Calculated properties

| compound | symmetry | system | theory | remark | E_f [eV] |
|---|---|---|---|---|---|
| ordered Ge0.4Si0.6 | Imma, No. 74 | neutral Si_i, Ge-rich limit, 50-atom supercell | r2SCAN-L | doubtful: it includes the strain energy of another functional's geometry | 4.48 |
| HfPdSi | P21/m | neutral Pd vacancy (next to 5 Hf, 3 Pd and 4 Si), 36-atom cell, from the pure elements | DFT (PBEsol) | - | 2.73 |
| Pb6S2Se3Te | P-1 | neutral S vacancy, 36-atom cell, from the pure elements | r2SCAN+SOC | doubtful: it includes the strain energy of another functional's geometry | 2.09 |
| Y4GaTeSe2 | P2/m, No. 10 | neutral Se_Ga, 32-atom cell, chemical potentials of the pure elements | DFT (r2SCAN) | - | -2.56 |
| Cs3KAg2Sb2 | Pm | neutral Sb-on-Ag antisite, 32-atom cell, from the pure elements | hybrid DFT (HSE06) | - | 0.37 |
| InAl3As2Sb2 | Cmm2 | neutral Sb-on-In antisite, 32-atom cell, from the pure elements | DFT-LDA | doubtful: it includes the strain energy of another functional's geometry | 1.43 |
| TiTaRu6 | P4/mmm, No. 123 | neutral Ta_Ru (next to 8 Ru and 4 Ti), 32-atom cell, chemical potentials of the pure elements | DFT (PBEsol) | - | -0.78 |
| Mg5LaY2 | I4/mmm, No. 139 | neutral B_i, 40-atom cell, chemical potentials of the pure elements | DFT-LDA | doubtful: it includes the strain energy of another functional's geometry | 0.19 |
| CsLiMgS2 | C2/m, No. 12 | neutral Va_S (5-fold site), 30-atom cell, chemical potentials of the pure elements | vdW-DF2 | doubtful: it includes the strain energy of another functional's geometry | 4.81 |
| Sc2IrNi3 | R-3m, No. 166 | neutral Va_Ni, 24-atom cell, chemical potentials of the pure elements | rMS-RPBEl | doubtful: it includes the strain energy of another functional's geometry | 2.15 |
| MgPd5Te | P4/mmm | neutral Mg vacancy, 28-atom cell, from the pure elements | hybrid DFT (HSE06) | doubtful: it includes the strain energy of another functional's geometry | 3.78 |
| Ge8SSe3Te4 | Pm, No. 6 | neutral S_Ge (site 4 of 8), 32-atom cell, chemical potentials of the pure elements | hybrid DFT (HSE06) | doubtful: it includes the strain energy of another functional's geometry | 1.04 |
| MgWPt2 | P4/mmm, No. 123 | neutral Va_Pt, 32-atom cell, chemical potentials of the pure elements | PET-MAD-S 1.6 (machine-learned potential) | - | 2.80 |
| SrMg2Zn9 | C2/m, No. 12 | neutral He_i, 36-atom cell, chemical potentials of the pure elements | hybrid DFT (HSE06) | doubtful: it includes the strain energy of another functional's geometry | 1.95 |
| ordered CdSe0.5Te0.5 | Pmm2, No. 25 | neutral Va_Cd (site 3 of 6), 24-atom cell, chemical potentials of the pure elements | PET-OMat-S (machine-learned potential) | doubtful: the cell, or its vacuum, may be too small for this result | 2.25 |
| Ti3GaCN | P-3m1 | neutral Ti vacancy (next to 3 N), 48-atom cell, from the pure elements | DFT-LDA | doubtful: it includes the strain energy of another functional's geometry | 3.68 |
| Zr4IrGa | P4/mcc, No. 124 | neutral Va_Ga, 24-atom cell, chemical potentials of the pure elements | DFT (PBEsol) | - | 2.54 |
| Ru2Cu7Al3 | P3m1, No. 156 | neutral Va_Cu (next to 3 Al and 8 Cu), 36-atom cell, chemical potentials of the pure elements | optB88-vdW | doubtful: it includes the strain energy of another functional's geometry | 0.05 |
| W2RhAl5 | P4/mmm, No. 123 | neutral Al_Rh, 32-atom cell, chemical potentials of the pure elements | SCAN | doubtful: it includes the strain energy of another functional's geometry | -0.63 |
| Rh2PtIn | I4/mmm, No. 139 | neutral Va_In, 32-atom cell, chemical potentials of the pure elements | hybrid DFT (HSE06) | doubtful: it includes the strain energy of another functional's geometry | 3.38 |
| MgHfPt14 | P4/mmm, No. 123 | neutral Va_Pt (site 5 of 5), 32-atom cell, chemical potentials of the pure elements | DFT (r2SCAN) | - | 1.32 |
| In5N2PAs2 | Imm2, No. 44 | neutral Va_In (next to 2 As and 2 P), 30-atom cell, chemical potentials of the pure elements | DFT (PBEsol) | - | 2.68 |
| MgTi3Co4 | R-3m, No. 166 | neutral Va_Ti (8-fold site), 32-atom cell, chemical potentials of the pure elements | DFT (r2SCAN) | doubtful: it includes the strain energy of another functional's geometry | 3.95 |
| Mo2S3Se | R3m | neutral Mo vacancy (site 4 of 4), 36-atom cell, from the pure elements | r2SCAN-L | doubtful: it includes the strain energy of another functional's geometry | 5.45 |
| Mg2SnSiN4 | P2221 | neutral Sn vacancy, 32-atom cell, from the pure elements | TM | doubtful: it includes the strain energy of another functional's geometry | 7.26 |
| Sr2In2Bi2As | C2/m, No. 12 | neutral Va_As, 28-atom cell, chemical potentials of the pure elements | hybrid DFT (HSE06) | doubtful: it includes the strain energy of another functional's geometry | 1.85 |
| La3TlC | Pm-3m, No. 221 | neutral Va_La, 35-atom cell, chemical potentials of the pure elements | PET-OMAD-S (machine-learned potential) | - | 0.86 |
| Ti4GeC2P | P-6m2, No. 187 | neutral P_Ge, 32-atom cell, chemical potentials of the pure elements | DFT (r2SCAN) | - | -0.37 |
| Sc2TaRh9 | P4/mmm | neutral Rh vacancy (site 1 of 4), 48-atom cell, from the pure elements | MACE-MPA-0 (machine-learned potential) | - | 2.09 |
| Ga6Al2AsSb7 | P3m1, No. 156 | neutral Ga_Al (site 1 of 2), 48-atom cell, chemical potentials of the pure elements | MACE-MPA-0+D3(BJ) (machine-learned potential) | - | -0.06 |
| Zr6CoSn2 | P-62m, No. 189 | neutral Co_Sn, 27-atom cell, chemical potentials of the pure elements | MS-B86bl | doubtful: it includes the strain energy of another functional's geometry | 2.02 |
| La2Pd3AuP4 | P-4m2 | neutral Au-on-Pd antisite (4-fold site), 40-atom cell, from the pure elements | hybrid DFT (HSE06) | doubtful: it includes the strain energy of another functional's geometry | 1.12 |